Formula & Space group & System & Functional & Remark & Result \\
\hline
Co (cobalt) & P63/mmc & step edge parallel to [-12-10] between (10-10) terraces, vicinal surface: (20-21), unreconstructed, step height: one layer, terrace width: 7.9 Å, terrace termination: short d12, edge termination: lowest PBEsol energy, min. CN: 8 (Co), reported site: Co with CN 9, r_cut = 2.92 Å & PBEsol & - & z − z_bulk (z along the outward normal of the vicinal surface) 0.01 Å; average change from bulk in the lengths of bonds to neighboring atoms -0.3 %; centre of the occupied d band (εd − EF) -2.06 eV; local magnetic moment 1.74 Bohr magnetons \\
added Ir atom in a-ZrO2 & - & charge state q = +2, lowest-energy site per supercell, averaged over supercells & r2SCAN & this method missed its lab check; a learned potential made the glass & separation of the iridium atom from its closest neighbor 2.00 Å \\
HfSiO4 (hafnium silicate) & I41/amd & Ti(Hf)–v(O) pair, charge +1, spin 1/2, about Cs symmetry, nucleus: Ti with 7 O at 2.02 to 2.50 Å, part of the defect and with the most spin & HSE06 & transition-metal guests' couplings missed their lab check; the orbital term is left out, and may be large & A_dip(⁴⁷Ti) (A∥ = A_iso + 2A_dip) 16.9 MHz \\
monoclinic zirconia & - & Si(Zr)–Si(Zr) pair, minimum-energy configuration at every charge state & DD-r²SCAN & not checked against measurements & relaxation volume in charge state 0 -6.7 Å3; formation energy sensitivity to equibiaxial tensile strain in the (001) plane for the defect with charge 0, ∂E_form/∂ε 414 meV/%; ∂E_form/∂ε for [100] uniaxial loading with free lateral relaxation, tensile strain positive, charge 0 120 meV/% \\
4H-silicon carbide & - & Cl(C)–Si(C) pair, 4H polytype, charge +2, spin 1/2, on the hexagonal site of C and the quasi-cubic site of C, about Cs symmetry, nucleus: C with 4 Si at 1.87 to 1.89 Å, 4.38 Å from the atom with the most spin & r²SCAN on HSE06 geometries & - & spin-up minus spin-down electron count in the atom's Voronoi cell 0.017 electrons \\
alpha-alumina & R-3c & Ir(i), charge -2, spin 1/2, about C1 symmetry, nucleus: Al with 5 O at 1.80 to 2.20 Å, 2.29 Å from the atom with the most spin & DD-PBE0 on HSE06 geometries & a lower, rearranged state exists & aluminum-27 nuclear quadrupole coupling eQV_zz/h -15.8 MHz; spin-up minus spin-down electron count in the atom's Voronoi cell 0.016 electrons \\
amorphous mixed oxide of indium, gallium and zinc in the atomic proportions 1:1:4 & - & O atom (neighbours Ga at 1.94 Å (which has 4 O), Ga at 1.97 Å (4 O), Zn at 2.05 Å (4 O), In at 2.28 Å (6 O); 3.81 Å from the defect) at an O vacancy with one H 3.6 Å away (charge -1; as H on metal; the missing O was bonded to 2 In and 2 Zn; the metals nearest to the vacant site are In at 1.8 Å, In at 2.1 Å, Zn at 2.3 Å, Zn at 2.4 Å and In at 3.5 Å) & r2SCAN & not checked against measurements; a learned potential made the glass; it may ionize in a larger cell; metals trap two of the electrons, and in HSE06 such forms are almost never as stable as charge +1; without the cell's charged background, about 0.2 eV higher per unit of positive charge; with the core hole its sign may differ & initial-state chemical shift of the O 1s binding energy from its mean in the defect-free film 0.44 eV; O 1s binding energy shift in the initial-state approximation, relative to the same atom without the defect 0.56 eV \\
2H-aluminum nitride & - & Sb(N), charge +2, spin 1, about Cs symmetry, nucleus: N with 4 Al at 1.87 to 1.91 Å, 2.99 Å from the atom with the most spin, mean of 2 alike & r²SCAN on HSE06 geometries & in a test radical the isotropic part was over 25% off the all-electron value & isotropic hyperfine parameter A_iso of ¹⁴N 10.8 MHz; dipolar hyperfine coupling T of ¹⁴N (A∥ = A_iso + 2T) 3.21 MHz \\
wurtzite GaN with Cr on 4.17% of the cation sites & - & stress-free, one quasi-random Ga46Cr2N48 cell, uniform polarization reversal through the layered hexagonal structure & r²SCAN+rVV10 & - & transition-state cell volume normalised by the number of cation sites 22.16 Å3; axial ratio c/a at the transition state 1.409; calculated band gap (at the transition state) 1.09 eV \\
attack of aqueous HF on Si(SiH3)3–H (molecular model of Si) with Si–H bond rupture & - & microsolvated by 4 extra waters, 1 mol/L etchant, associative route & ωB97M-V/SMD//B3LYP-D4 & this method missed its lab check & reactant complex (RC) electronic energy relative to infinitely separated reactants -21.8 kJ/mol; electronic energy of INT (adduct) relative to infinitely separated reactants 24.3 kJ/mol; electronic energy of the second transition state (Si–H bond breaking with hydrogen transfer) with respect to the isolated reactants 41.6 kJ/mol; electronic energy change from the isolated reactants to the product complex -61.7 kJ/mol \\
F_O in amorphous Ga-Zn oxide (Ga:Zn = 1:1) & - & O site, d(O–Ga) = 1.85, 1.89 Å and d(O–Zn) = 2.12, 2.25 Å in the pristine structure & HISS & a learned potential made the glass; not checked against measurements; one site in one model & energy of reaction of ½F2 with the oxygen vacancy of charge 0 to give a filled site of charge +1 (Fermi level at the bottom of the conduction band, negative if energetically favourable) -3.98 eV; energy of reaction of ½F2 with the oxygen vacancy of charge +2 to give a filled site of charge +1 (Fermi level at the bottom of the conduction band, negative if energetically favourable) -5.74 eV \\
S vacancy near the interface of an amorphous SiO2 layer on a MoS2 monolayer & - & 1.5 Å into monolayer MoS2 from interface 1, site bonded to 3 Mo & TASK & one site in one model; one charge is only metastable; a nearby site is lower; a lower state of another sort isn't counted; includes a wider rearrangement of the stack; not converged with the cell's size; a broken-symmetry spin state; the same calculation in HSE06 missed its lab check & (-1/-2) charge transition level above the VBM of monolayer MoS2 2.14 eV \\
In-Zn-O in the amorphous phase (In:Zn at. ratio 5:1) & - & In atom (bonded to 4 O and 1 H; to 6 O without the defect; 1.91 Å from the defect) at an O vacancy holding one H (charge +1; as H on metal; the missing O was bonded to 4 In; nearest metals In at 2.0 Å, In at 2.3 Å, In at 2.5 Å, In at 2.9 Å and Zn at 3.4 Å) & LAK on r²SCAN geometries & such values missed their lab check, which had only other elements; a learned potential made the glass & ¹¹⁵In C_Q 138 MHz \\
Ga-Zn-O in the amorphous phase (Ga:Zn at. ratio 2:1) & - & Zn atom (bonded to 3 O; to 4 O without the defect; 2.38 Å from the defect) at an O vacancy (charge 0; the missing O was bonded to 2 Ga and 1 Zn; nearest metals Ga at 1.5 Å, Ga at 1.6 Å, Zn at 2.4 Å, Zn at 3.1 Å and Ga at 3.2 Å) & LAK on r²SCAN geometries & such values missed their lab check; a learned potential made the glass & electric quadrupole interaction constant C_Q(⁶⁷Zn) 56.8 MHz \\
an intermediate of the gas-phase insertion RhCl(CO)2 + GeH2 → Rh(GeH2Cl)(CO)2 & - & singlet, with both the old and the new bonds, off the path & ωB97X-D3(BJ) & - & entropy relative to the separated reactants at 298 K and 1 bar -158.9 J/(mol K); d(Rh–H) of the additional bond between the reactants 1.71 Å; order of the additional rhodium-hydrogen bond between the two reacting species from Mayer analysis 0.44; Hirshfeld charge of the first reactant fragment 0.03 e \\
GaAlAs2 (P-4m2) with Be on 6.25% of the Al sites (6.8×10²⁰ cm⁻³) & - & ordered alloy, periodic array of neutral dopants, at the undoped r2SCAN lattice, no spin-orbit coupling & TASK on r²SCAN geometries & the same calculation in HSE06 missed its lab check & calculated Δ(EC − EV) on doping for the host-like band edges -0.040 eV \\
otherwise clean GaN(10-10) at ε∥ = −1.5% & - & reaction CH3* + H* → CH4(g) (recombinative desorption) at two bonded surface atoms (Ga-CH3 and N-H), 1.28 nm² supercell & r²SCAN+rVV10 & - & ΔE_ZPE of activation -0.15 eV; ZPE contribution to the reaction energy, taken to the separated products -0.08 eV \\
Al & Fm-3m & Ti-B pair (Ti on Al's site and interstitial B), 108-site supercell & PBEsol on rescaled r²SCAN geometries & not checked against measurements; the interaction reaches far, so further shells and periodic images may matter; only an order of magnitude, with no vibrational entropy & log₁₀ K_pair at 100 °C (dilute-limit equilibrium ratio of pair concentration to the product of isolated-solute concentrations, all per host atom) 4.8; log₁₀ K_pair at 400 °C (dilute-limit equilibrium ratio of pair concentration to the product of isolated-solute concentrations, all per host atom) 3.1 \\
bare monoclinic HfO2(001) & - & surface Hf atom (bonded to 5 O, and to S of the adsorbate; 0.8 Å below the adsorbate-free surface's top heavy atom) beside intact adsorbed H2S, coverage 0.95 per nm² & HSE06 ΔSCF on r²SCAN+rVV10 geometries & its lab check passed, but had no case like this; the surface is metastable, as it has a lower form; at best metastable, as a reacted form is lower; less sure for a transition metal in a compound & Hf 4f7/2 CLS relative to the substrate component -0.01 eV \\
beta-Ga2O3 & C2/m & Ca on Ga's site next to a vacancy of O, on the O site with 3 Ga neighbours at a mean 1.91 Å and the Ga site with 6 O neighbours at a mean 2.00 Å, net spin 1 μB at charge 0 and 0 μB at charge -1, in a metastable form at charge -1 & DD-r²SCAN & one charge is never the lowest (negative U); the host also self-traps holes; such barriers missed their lab check, and real ones can be far lower & Marcus barrier height for hole trapping at the defect with charge -1 1.33 eV \\
SiO2 on (001) silicon & - & Si dangling bond (backed by three Si, a centre of the Pb family) with added H near the interface, depth in Si = 1.0 Å, relative to interface 1 & r2SCAN & one site in one model; a lower structure may be missing; the same calculation in HSE06 missed its lab check & binding energy with respect to atomic H (positive = exothermic binding), q = 0 → 0 3.50 eV; binding energy Eb with respect to a free H atom (EF at the Si VBM, Eb > 0 if bound) 3.50 eV; binding energy Eb with respect to a free H atom (EF at Si mid-gap, Eb > 0 if bound) 3.50 eV; Eb vs. free H atom (EF = EC of Si, positive if bound) 3.27 eV \\
OSG (SiCOH) with one methyl group per Si atom (modeled as Si22C22O33H66) & - & reaction Si-O + CH3OH → Si-OCH3 + H-O of one molecule with one Si-O bond, attack at the Si of one SiO3C1 unit, 1.62 Å bond taken as typical, leaving O shared by 2 Si with a bridging angle of 132° & r²SCAN+rVV10 & the glass is a bond-switching model & calculated Eg(Γ) before the molecule arrives 5.89 eV; calculated Eg (supercell, Γ, pre-reaction complex) 5.58 eV; calculated Eg (Γ point, TS) 5.74 eV; calculated HOMO–LUMO gap of the product cell at Γ 5.95 eV \\
gas-phase protolysis MnCp2 + HI → MnCpI + CpH & - & - & ωB97X-D3(BJ) & a ground state's spin is unsure & Mn–C bond distance (reacting bond, first reactant) 2.39 Å; BO_Mayer(Mn–C) of the reacting bond in reactant 1 1.41; atomic charge of Mn in the first reactant from Hirshfeld population analysis 0.37 e \\
reaction AlH(CH3)2* → Al(CH3)2* + H* on Al-terminated θ-CuAl2(001) precovered with 2.2 dmap per nm² & - & 1.83 nm² cell, dmap: 1-dimethylamino-2-propoxide & rev-vdW-DF2 & this method missed its lab check on clean surfaces' barriers; the surface itself rearranges; it binds differently on the clean surface; the clean surface's cell may differ in width & difference in gas-referenced transition-state energy between the covered and clean surfaces (covered − clean) 0.25 eV \\